Simulation summary

crystal & symmetry & theory & result \\
\hline
CdSmCsSe$_{3}$ & Cmcm, #63 & r2SCAN+rVV10 & electron mass (along a) 0.30 m_e; electron mass (along c) 0.97 m_e; electron mass (along b) 1.1 m_e \\
HgMgSrF$_{6}$ & P$\bar{3}$1c, #163 & r2SCAN & electron mass (in the ab plane) 0.71 m_e; electron mass (along c) 0.86 m_e \\
ScBi$_{2}$Na$_{3}$S$_{6}$ & C2/m, #12 & r2SCAN & electron mass (along b) 0.39 m_e; electron mass (along a) 0.41 m_e; electron mass (normal to the ab plane) 14 m_e \\
YBr$_{2}$F & P6$_{3}$/mmc, #194 & r2SCAN+rVV10 & electron mass (in the ab plane) 0.69 m_e; electron mass (along c) 21 m_e \\